{"formula": "reaction Cu(CH3CH(CH2)CH3)* → Cu(CH3C(CH2)CH3)* + H* on Al/Cu-terminated η2-CuAl(001) (axes b < c < a)", "xc": "RPBE//rev-vdW-DF2", "remark": "the barrier may be too low, as DFT didn't follow the whole path", "reaction barrier measured from the adsorbed reactant [eV]": 0.82}
{"formula": "gas-phase dissociative electron attachment e⁻ + Ni(vtms)(CO)3 → Ni(CO)3⁻ + SiMe3(vinyl)", "case": "vtms: vinyltrimethylsilane", "xc": "PBE0-D3(BJ)//ωB97X-D3(BJ)", "remark": "not checked against measurements", "0 K thermochemical limit for the reaction [eV]": -0.40}
{"formula": "Ge(111), with one Br on each top Ge atom", "case": "etch step (*Ge)3GeBr + H2O(g) + H2O(g) → (*Ge)3Ge(OH) + HBr(g) + H2O(g) (H2O replacing Br, with a second H2O as the proton's relay), 1.25 nm² cell", "xc": "RPBE//r2SCAN+rVV10", "remark": "not checked against measurements", "ΔE_co-ads of the two molecules prior to reaction (negative means binding) [eV]": -0.10, "energy of reaction between the separated reactants and the separated products [eV]": 0.47, "E(adsorbed products) − E(separated reactants) [eV]": 0.35, "total desorption energy of both gaseous products [eV]": 0.13}
{"formula": "a Ga dangling bond (backed by three N) near the interface of SiO2 on the polar faces of GaN", "case": "0.7 Å into the GaN from interface 1, the Ga face, (0001), of GaN against SiO2, total charge 0, reaction: among the atoms of Ga-H + HF, a step that breaks Ga-O and F-H and forms Ga-F and H-H", "xc": "r2SCAN+rVV10", "remark": "one path at one site in one model; the H2 is bound to the site; an end point may not be fully relaxed; not checked against measurements", "relative energy of the initial configuration (zero: neutral passivated defect alone + gaseous HF) [eV]": -0.38}
{"formula": "indium antimonide", "case": "calcium substituting for indium (CaIn), in the growth that favours it most, with chemical potentials relative to the elements of -2.24 eV for Ca and -0.41 eV for In", "xc": "r2SCAN+rVV10 with HSE06 band edges", "remark": "an unsure finite-size correction; not checked against measurements", "defect formation energy ΔH_D,q (q = 0, E_F = E_V) [eV]": 1.92, "defect formation energy ΔH_D,q (q = -1, E_F = E_V) [eV]": 2.00, "formation energy ΔE_f with the Fermi level at the center of the bandgap [eV]": 1.82}
{"formula": "near-interface O vacancy with incorporated NH in model 2 of the a-SiO2/a-InGaZnO4 stack", "case": "1.3 Å into the amorphous InGaZnO4 from interface 2", "xc": "HISS", "remark": "one site in one model; a lower structure may be missing; the passivant doesn't stay bonded at the defect; includes a wider rearrangement of the stack; an unsure charge correction; not checked against measurements", "binding energy relative to an isolated NH radical (positive if bound) with the Fermi level at the valence band maximum of amorphous InGaZnO4 [eV]": 12.88, "energy released on attaching a gas-phase NH radical with E_F midway between the VBM and CBM of amorphous InGaZnO4 [eV]": 5.78}
{"formula": "amorphous InGaZnO4 surface with 6.9 OH groups per nm²", "case": "band of the O-H stretch of OH bonded to Ga (one mode per cell) at the reacting site after the step O-HfCl3* + H2O → O-HfCl2(OH)* + HCl (earlier: HfCl4 binds at O-H and loses Cl as HCl), 1.2 nm² cell", "xc": "r2SCAN+rVV10", "remark": "one small patch, and a learned potential made the glass; other bonds also changed, which the equation doesn't show; the product may have lower forms", "average bond length for the stretching mode [angstrom]": 0.962, "Cartesian IFC between the bonded atoms in the bond direction [eV/Å²]": 49.8}
{"formula": "reaction SiH4* → SiH3* + H* on Si-terminated MnP-type RhSi(011) (axes b < a < c) precovered with 8.8 Cl per nm²", "case": "1.58 nm² cell", "xc": "rev-vdW-DF2", "remark": "this method missed its lab check on clean surfaces' barriers; the saddle is mainly another motion than the bond's breaking; it binds differently on the clean surface", "ΔΔE_TS (covered − clean, each vs. gas phase) [eV]": 0.44}
{"formula": "CH2CH(CH2)NH2 adsorbed on Al-terminated NiAl(100)", "xc": "rev-vdW-DF2", "Bader charge on the adsorbate (net) [e]": -1.54, "adsorption-induced work function change at a coverage of one adsorbate per 1.0 nm² [eV]": -0.60, "highest harmonic wavenumber of the adsorbate [cm^-1]": 3336}
{"formula": "polar Pca2₁ phase of ZrO2 doped with N on 3.12% of anion sites and compensated by vacancies on 1.56% of O sites", "case": "(001) film at -2% biaxial strain, Zr32O61N2 cell, uniform polarization reversal with the polar and spacer layers swapping roles", "xc": "r2SCAN+rVV10", "remark": "not checked against measurements", "barrier height for polarization switching [meV per formula unit]": 56.0, "ΔE(reversed − initial), same dopant site occupancy [meV per formula unit]": 39.3, "P_s along c (ΔP/2) [μC/cm²]": 57.0}
{"formula": "reaction of H3O⁺(aq) with the CdTe model cluster Cd(OH)(H2O)2-TeH that hydrolyzes the Cd–Te bond", "case": "3 further explicit waters, etchant at 1 mol/L, hydrolysis", "xc": "r2SCAN-D4/SMD//B3LYP-D4", "remark": "this method missed its lab check; the change with temperature is unreliable; the metal has fewer neighbors than in many solids, so may react far more easily than its film; the metal may hold too few waters; ωB97M-V's barriers on metals are below measured ones", "log10 of the per-bond transition state theory rate in s⁻¹ at 80 °C in 1 M etchant": 5.4, "log10 of the per-bond transition state theory rate in s⁻¹ at 160 °C in 1 M etchant": 7.2}
{"formula": "lone S atom on free-standing monolayer h-BN with one B vacancy whose 3 bordering atoms are exchanged for O", "case": "where it lands", "xc": "r2SCAN+rVV10", "harmonic wavenumber ν̃ of the highest-frequency guest mode (rigid membrane) [cm^-1]": 351, "harmonic vib. freq. of the guest (2nd highest, frozen host) [cm^-1]": 125, "3rd highest harmonic vibrational frequency of the guest (sheet fixed) [cm^-1]": 124}
{"formula": "a single Hf adatom at an A step (with a square microfacet) of Pt(111)", "xc": "transition-state theory on RPBE with PBEsol's prefactor", "remark": "the same calculation in r2SCAN+rVV10 missed its lab check on barriers; the adatom is metastable, as it's lower once it enters or rearranges the surface; only a scale, as the barrier is under 3 kT", "k_terrace per path for hopping (T = 400 °C) [s⁻¹]": 2.1e+11}
{"formula": "H on hfac-precovered Ir(111) (1.9 hfac nm⁻²)", "case": "1.61 nm² cell, hfac: hexafluoroacetylacetonate", "xc": "rev-vdW-DF2", "Bader charge on the adsorbate (net) [e]": -0.03, "change in work function due to adsorption [eV]": 0.00, "highest harmonic wavenumber of the adsorbate [cm^-1]": 2143}
{"formula": "silicon", "case": "selenium substitutional paired with a gold substitutional (SeSi–AuSi), charge +1, spin 1, about C3v symmetry, nucleus: Si with 4 Si at 2.35 to 2.36 Å, 7.71 Å from the atom with the most spin, mean of 6 alike", "xc": "HSE06", "remark": "the ground state is unsure", "Voronoi atomic spin population ρ [electrons]": 0.015, "atomic s spin population ρ_s (PAW sphere) [electrons]": 0.001, "N_p↑ − N_p↓ in the atom's PAW sphere [electrons]": 0.006, "atomic d spin population ρ_d (PAW sphere) [electrons]": 0.001}
{"formula": "solid Mn(hmds)2(thf)2", "case": "molecular crystal, space group P21/c, 4 formula units per primitive cell", "xc": "rev-vdW-DF2", "Mn-N bond length (avg.) [angstrom]": 2.010, "Mn-O bond length (avg.) [angstrom]": 2.235, "closest approach of hydrogen atoms in different molecules [angstrom]": 2.17, "closest approach of carbon and hydrogen atoms in different molecules [angstrom]": 2.79, "closest approach of carbon atoms in different molecules [angstrom]": 3.53}
{"formula": "In2O3 in the amorphous state", "case": "O atom (bonded to 3 In; to 4 In without the defect; 2.84 Å from the defect) at an O vacancy with one H 3.8 Å away (charge -1; as H on metal; the missing O was bonded to 3 In; the metals nearest to the vacant site are In at 1.8 Å, In at 1.9 Å, In at 2.2 Å, In at 3.5 Å and In at 3.5 Å)", "xc": "r2SCAN", "remark": "not checked against measurements; a learned potential made the glass; it may ionize in a larger cell; metals trap two of the electrons, and in HSE06 such forms are almost never as stable as charge +1; without the cell's charged background, about 0.2 eV higher per unit of positive charge; with the core hole its sign may differ", "ΔE_B(O 1s, initial state) with respect to the pristine-film O average [eV]": 0.02, "initial-state ΔBE(O 1s) vs. the same atom without the defect [eV]": -0.06}
{"formula": "A-lanthanum oxide", "case": "copper substituting for lanthanum (CuLa), charge +1, spin 1/2, about C1 symmetry, nucleus: La with 7 O at 2.33 to 2.81 Å, 2.81 Å from the atom with the most spin", "xc": "HSE06", "remark": "a lower, rearranged state exists", "Voronoi atomic spin population ρ [electrons]": -0.004, "atomic d spin population ρ_d (PAW sphere) [electrons]": -0.002}
{"formula": "gas-phase ion-pair formation e⁻ + Ti(tBu)(OMe)3 → Ti(tBu)(OMe)2⁺ + OCH3⁻ + e⁻", "xc": "PBE0-D3(BJ)//ωB97X-D3(BJ)", "remark": "not checked against measurements", "0 K thermochemical limit for the reaction [eV]": 8.85}
{"formula": "Ga2O3 in the amorphous state", "case": "one Kr atom, at one cell's bottleneck, in a ring of 5 Ga and 5 O atoms, centred 1.58 Å from the nearest atom of the undisturbed glass, closest contact Kr to Ga 2.58 Å, at the transition state", "xc": "r2SCAN+rVV10", "remark": "a learned potential made the glass; bonds of the glass change; a lower path may be missing", "highest harmonic frequency of the guest (host atoms fixed) [cm^-1]": 240, "2nd highest harmonic frequency of the guest (host atoms fixed) [cm^-1]": 150}
{"formula": "reaction Si2Cl6* → 2 SiCl3* on Si-terminated IrSi(011) (axes b < a < c) precovered with 7.6 Cl per nm²", "case": "1.57 nm² cell", "xc": "rev-vdW-DF2", "remark": "this method missed its lab check on clean surfaces' barriers; the layer rearranges into a higher form than its reference, and a lower one may exist; only an estimate, as no saddle converged", "reaction barrier measured from the adsorbed reactant [eV]": 3.32, "transition-state energy referenced to the vapour-phase reactant [eV]": 2.90}
{"formula": "CH3CHCHC(CH3)O(ads) → CH3CCHC(CH3)O(ads) + H(ads) on Al-terminated Ni2Al3(10-11)", "xc": "RPBE//rev-vdW-DF2", "reaction barrier measured from the adsorbed reactant [eV]": 1.92, "transition-state energy referenced to the vapour-phase reactant [eV]": -0.08}
{"formula": "amorphous Ga-Zn oxide (Ga:Zn = 2:1)", "case": "O atom (bonded to 2 Ga and 1 Zn; 3.38 Å from the defect) at interstitial H (charge -1; as a hydroxyl; nearest metals Ga at 2.5 Å, Ga at 2.5 Å, Ga at 2.6 Å, Ga at 3.0 Å and Ga at 3.1 Å)", "xc": "r2SCAN", "remark": "such values missed their lab check; a learned potential made the glass; metals trap two of the electrons; includes a lasting rearrangement of the glass", "¹⁷O NMR quadrupolar coupling parameter C_Q [MHz]": 4.86, "η_Q": 0.19}
{"formula": "gaseous SiCl2(NMe3)", "case": "name: dichloro(trimethylamine)silicon", "xc": "binary-encounter-Bethe (BEB) theory on G0W0 levels//ωB97X-D3(BJ)", "remark": "not checked against measurements", "electron-impact TICS at 10 eV [Å²]": 0.490, "electron-impact TICS at 12 eV [Å²]": 1.40, "electron-impact TICS at 15 eV [Å²]": 3.96, "electron-impact TICS at 20 eV [Å²]": 8.97, "electron-impact TICS at 30 eV [Å²]": 16.0, "electron-impact TICS at 50 eV [Å²]": 21.3}